[r2SCAN on rescaled PBEsol geometries] nickel (Fm-3m, cubic), suspended 0.47 nm diameter [111]-oriented nanowire, 10-atom repeat unit, axial transport at 300 K (remark: not checked against measurements; a lower magnetic state may have been missed; very sensitive to the Fermi level): ballistic conductance = 2.10 G₀, ballistic electrical conductance divided by cross-section area = 0.932 ×10¹⁵ S/m², ballistic conductance per unit area normalised by its bulk value = 0.580, conductivity normalised by its bulk value at the same constant τ = 0.894, G↑/(G↑ + G↓) in the ballistic limit (↑ = majority spin) = 71 %
[RPBE on rescaled r2SCAN geometries] titanium (P6_3/mmc, hexagonal), suspended 0.59 nm diameter [10-10]-oriented nanowire, 8-atom repeat unit, axial transport at 300 K (remark: not checked against measurements; partly reconstructed from the ideal cut): ballistic-limit conductance (chemical potential shift Δμ = -0.2 eV) = 2.36 G₀, ballistic-limit conductance (chemical potential shift Δμ = -0.1 eV) = 1.18 G₀, ballistic-limit conductance (chemical potential shift Δμ = +0.1 eV) = 0.735 G₀, ballistic-limit conductance (chemical potential shift Δμ = +0.2 eV) = 0.824 G₀
[DFT (PBEsol)] cobalt metal (P6_3/mmc, hexagonal), suspended 1.19 nm diameter [10-10]-oriented nanowire, 46-atom repeat unit, axial transport at 300 K (remark: not checked against measurements; a lower magnetic state may have been missed): ballistic conductance = 11.1 G₀, ballistic electrical conductance divided by cross-section area = 0.772 ×10¹⁵ S/m², ballistic conductance per unit area normalised by its bulk value = 0.710, conductivity normalised by its bulk value at the same constant τ = 0.628, G↑/(G↑ + G↓) in the ballistic limit (↑ = majority spin) = 53 %
[PBEsol on rescaled r2SCAN geometries] AuAl2 (Fm-3m), free-standing 0.48 nm diameter [100] nanowire, 6 atoms per repeat, as Al4Au2, 300 K, current along the wire (remark: not checked against measurements): ballistic conductance = 2.64 G₀, ballistic electrical conductance divided by cross-section area = 1.14 ×10¹⁵ S/m², ballistic conductance per unit area normalised by its bulk value = 1.53, conductivity normalised by its bulk value at the same constant τ = 1.01
[PBEsol + non-self-consistent spin-orbit coupling on rescaled r2SCAN geometries] IrSi (Pnma), free-standing 0.81 nm diameter [100] nanowire, 20 atoms per repeat, as Ir10Si10, 300 K, current along the wire (remark: not checked against measurements; partly reconstructed from the ideal cut): ballistic-limit conductance (chemical potential shift Δμ = -0.2 eV) = 1.27 G₀, ballistic-limit conductance (chemical potential shift Δμ = -0.1 eV) = 1.50 G₀, ballistic-limit conductance (chemical potential shift Δμ = +0.1 eV) = 1.27 G₀, ballistic-limit conductance (chemical potential shift Δμ = +0.2 eV) = 1.20 G₀
[r2SCAN meta-GGA] osmium monosilicide (Pm-3m, cubic), suspended 0.87 nm diameter [111]-oriented nanowire, wire stoichiometry Os12Si12, 24 atoms in the 1D unit cell, temperature 300 K, axial current flow (remark: not checked against measurements; another spin state competes): ballistic conductance = 7.30 G₀, ballistic electrical conductance divided by cross-section area = 0.944 ×10¹⁵ S/m², ballistic conductance per unit area normalised by its bulk value = 2.01, conductivity normalised by its bulk value at the same constant τ = 0.758
[RPBE on rescaled r2SCAN geometries] aluminium (Fm-3m, cubic), suspended 2.41 nm diameter [111]-oriented nanowire, 199-atom repeat unit, axial transport at 300 K (remark: not checked against measurements; the k-mesh may miscount a channel): ballistic-limit conductance (chemical potential shift Δμ = -0.2 eV) = 39.6 G₀, ballistic-limit conductance (chemical potential shift Δμ = -0.1 eV) = 33.0 G₀, ballistic-limit conductance (chemical potential shift Δμ = +0.1 eV) = 43.4 G₀, ballistic-limit conductance (chemical potential shift Δμ = +0.2 eV) = 45.8 G₀
[RPBE on rescaled r2SCAN geometries] Os2Al3 (I4/mmm), free-standing 0.99 nm diameter [110] nanowire, 25 atoms per repeat, as Al15Os10, 300 K, current along the wire (remark: not checked against measurements; partly reconstructed from the ideal cut; functionals differ widely on its moments): ballistic-limit conductance (chemical potential shift Δμ = -0.2 eV) = 4.22 G₀, ballistic-limit conductance (chemical potential shift Δμ = -0.1 eV) = 4.33 G₀, ballistic-limit conductance (chemical potential shift Δμ = +0.1 eV) = 3.22 G₀, ballistic-limit conductance (chemical potential shift Δμ = +0.2 eV) = 3.78 G₀
[PBEsol on rescaled r2SCAN geometries] ditantalum silicide (I4/mcm, tetragonal), suspended 0.83 nm diameter [100]-oriented nanowire, wire stoichiometry Ta14Si7, 21 atoms in the 1D unit cell, temperature 300 K, axial current flow (remark: not checked against measurements; functionals differ widely on its moments): ballistic-limit conductance (chemical potential shift Δμ = -0.2 eV) = 1.41 G₀, ballistic-limit conductance (chemical potential shift Δμ = -0.1 eV) = 1.81 G₀, ballistic-limit conductance (chemical potential shift Δμ = +0.1 eV) = 1.75 G₀, ballistic-limit conductance (chemical potential shift Δμ = +0.2 eV) = 1.83 G₀
[RPBE on rescaled r2SCAN geometries] Al3Pt2 (P-3m1, trigonal), suspended 0.58 nm diameter [2-1-10]-oriented nanowire, wire stoichiometry Al4Pt3, 7 atoms in the 1D unit cell, temperature 300 K, axial current flow (remark: not checked against measurements; functionals differ widely on its moments): ballistic-limit conductance (chemical potential shift Δμ = -0.2 eV) = 2.95 G₀, ballistic-limit conductance (chemical potential shift Δμ = -0.1 eV) = 4.40 G₀, ballistic-limit conductance (chemical potential shift Δμ = +0.1 eV) = 4.84 G₀, ballistic-limit conductance (chemical potential shift Δμ = +0.2 eV) = 4.05 G₀
[RPBE on rescaled r2SCAN geometries] Al3Pd2 (P-3m1, trigonal), suspended 0.64 nm diameter [10-10]-oriented nanowire, wire stoichiometry Al9Pd6, 15 atoms in the 1D unit cell, temperature 300 K, axial current flow (remark: not checked against measurements; partly reconstructed from the ideal cut): ballistic-limit conductance (chemical potential shift Δμ = -0.2 eV) = 3.33 G₀, ballistic-limit conductance (chemical potential shift Δμ = -0.1 eV) = 3.89 G₀, ballistic-limit conductance (chemical potential shift Δμ = +0.1 eV) = 3.49 G₀, ballistic-limit conductance (chemical potential shift Δμ = +0.2 eV) = 1.55 G₀
[RPBE on rescaled r2SCAN geometries] tantalum(III) nitride (Fm-3m, cubic), suspended 0.78 nm diameter [110]-oriented nanowire, wire stoichiometry Ta7N7, 14 atoms in the 1D unit cell, temperature 300 K, axial current flow (remark: not checked against measurements): ballistic conductance = 3.00 G₀, ballistic electrical conductance divided by cross-section area = 0.476 ×10¹⁵ S/m², ballistic conductance per unit area normalised by its bulk value = 0.295, conductivity normalised by its bulk value at the same constant τ = 0.145, G↑/(G↑ + G↓) in the ballistic limit (↑ = majority spin) = 50 %
[PBEsol + non-self-consistent spin-orbit coupling on rescaled r2SCAN geometries] platinum dialuminide (Fm-3m, cubic), suspended 0.76 nm diameter [110]-oriented nanowire, wire stoichiometry Al7Pt4, 11 atoms in the 1D unit cell, temperature 300 K, axial current flow (remark: not checked against measurements; run without spin, though it may be magnetic): ballistic-limit conductance (chemical potential shift Δμ = -0.2 eV) = 1.47 G₀, ballistic-limit conductance (chemical potential shift Δμ = -0.1 eV) = 2.01 G₀, ballistic-limit conductance (chemical potential shift Δμ = +0.1 eV) = 4.04 G₀, ballistic-limit conductance (chemical potential shift Δμ = +0.2 eV) = 2.77 G₀
[PBEsol on rescaled r2SCAN geometries] titanium monosilicide (Pnma, orthorhombic), suspended 1.02 nm diameter [010]-oriented nanowire, wire stoichiometry Ti10Si10, 20 atoms in the 1D unit cell, temperature 300 K, axial current flow (remark: not checked against measurements): ballistic conductance = 3.85 G₀, ballistic electrical conductance divided by cross-section area = 0.371 ×10¹⁵ S/m², ballistic conductance per unit area normalised by its bulk value = 1.41, conductivity normalised by its bulk value at the same constant τ = 0.799, G↑/(G↑ + G↓) in the ballistic limit (↑ = majority spin) = 38 %
[PBEsol on rescaled r2SCAN geometries] hafnium(III) nitride (Fm-3m, cubic), suspended 0.6 nm diameter [110]-oriented nanowire, wire stoichiometry Hf4N4, 8 atoms in the 1D unit cell, temperature 300 K, axial current flow (remark: not checked against measurements): ballistic conductance = 1.29 G₀, ballistic electrical conductance divided by cross-section area = 0.350 ×10¹⁵ S/m², ballistic conductance per unit area normalised by its bulk value = 0.299, conductivity normalised by its bulk value at the same constant τ = 0.127, G↑/(G↑ + G↓) in the ballistic limit (↑ = majority spin) = 61 %
[PBEsol on rescaled r2SCAN geometries] ditungsten nitride (I4_1/amd, tetragonal), suspended 0.78 nm diameter [110]-oriented nanowire, wire stoichiometry W16N8, 24 atoms in the 1D unit cell, temperature 300 K, axial current flow (remark: not checked against measurements; partly reconstructed from the ideal cut; functionals differ widely on its moments; its moments gain little, and may vanish with more k-points): ballistic conductance = 1.88 G₀, ballistic electrical conductance divided by cross-section area = 0.307 ×10¹⁵ S/m², ballistic conductance per unit area normalised by its bulk value = 0.339, conductivity normalised by its bulk value at the same constant τ = 0.109
[PBEsol + non-self-consistent spin-orbit coupling on rescaled r2SCAN geometries] Pt2Si (I4/mmm), free-standing 0.63 nm diameter [100] nanowire, 8 atoms per repeat, as Pt5Si3, 300 K, current along the wire (remark: not checked against measurements; partly reconstructed from the ideal cut; very sensitive to the Fermi level): ballistic-limit conductance (chemical potential shift Δμ = -0.2 eV) = 2.41 G₀, ballistic-limit conductance (chemical potential shift Δμ = -0.1 eV) = 2.01 G₀, ballistic-limit conductance (chemical potential shift Δμ = +0.1 eV) = 1.76 G₀, ballistic-limit conductance (chemical potential shift Δμ = +0.2 eV) = 2.02 G₀
[RPBE on rescaled r2SCAN geometries] titanium monoaluminide (P4/mmm, tetragonal), suspended 1.28 nm diameter [100]-oriented nanowire, four-atom-cell indices, 32 atoms/period as Al16Ti16, 300 K, current along the axis (remark: not checked against measurements): ballistic-limit conductance (chemical potential shift Δμ = -0.2 eV) = 4.76 G₀, ballistic-limit conductance (chemical potential shift Δμ = -0.1 eV) = 5.14 G₀, ballistic-limit conductance (chemical potential shift Δμ = +0.1 eV) = 3.76 G₀, ballistic-limit conductance (chemical potential shift Δμ = +0.2 eV) = 5.30 G₀
[PBEsol + non-self-consistent spin-orbit coupling on rescaled r2SCAN geometries] Ru2Al3 (I4/mmm), free-standing 0.75 nm diameter [100] nanowire, 10 atoms per repeat, as Al6Ru4, 300 K, current along the wire (remark: not checked against measurements; functionals differ widely on its moments; run without spin, though it may be magnetic): ballistic-limit conductance (chemical potential shift Δμ = -0.2 eV) = 5.01 G₀, ballistic-limit conductance (chemical potential shift Δμ = -0.1 eV) = 4.97 G₀, ballistic-limit conductance (chemical potential shift Δμ = +0.1 eV) = 6.04 G₀, ballistic-limit conductance (chemical potential shift Δμ = +0.2 eV) = 5.89 G₀
[PBEsol + non-self-consistent spin-orbit coupling on rescaled r2SCAN geometries] Al3Hf (I4/mmm), free-standing 1.49 nm diameter [100] nanowire, D022 structure, 40 atoms per repeat, as Al30Hf10, 300 K, current along the wire (remark: not checked against measurements; partly reconstructed from the ideal cut; functionals differ widely on its moments; run without spin, though it may be magnetic): ballistic-limit conductance (chemical potential shift Δμ = -0.2 eV) = 6.91 G₀, ballistic-limit conductance (chemical potential shift Δμ = -0.1 eV) = 6.07 G₀, ballistic-limit conductance (chemical potential shift Δμ = +0.1 eV) = 6.04 G₀, ballistic-limit conductance (chemical potential shift Δμ = +0.2 eV) = 6.57 G₀
[RPBE on rescaled r2SCAN geometries] tantalum disilicide (P6_222, hexagonal), suspended 1 nm diameter [0001]-oriented nanowire, wire stoichiometry Ta12Si24, 36 atoms in the 1D unit cell, temperature 300 K, axial current flow (remark: not checked against measurements; partly reconstructed from the ideal cut): ballistic conductance = 1.82 G₀, ballistic electrical conductance divided by cross-section area = 0.175 ×10¹⁵ S/m², ballistic conductance per unit area normalised by its bulk value = 0.525, conductivity normalised by its bulk value at the same constant τ = 0.165
[RPBE on rescaled r2SCAN geometries] NbSi2 (P6222), free-standing 0.87 nm diameter [0001] nanowire, 27 atoms per repeat, as Nb9Si18, 300 K, current along the wire (remark: not checked against measurements; partly reconstructed from the ideal cut; functionals differ widely on its moments; very sensitive to the Fermi level): ballistic conductance = 1.48 G₀, ballistic electrical conductance divided by cross-section area = 0.188 ×10¹⁵ S/m², ballistic conductance per unit area normalised by its bulk value = 0.553, conductivity normalised by its bulk value at the same constant τ = 0.126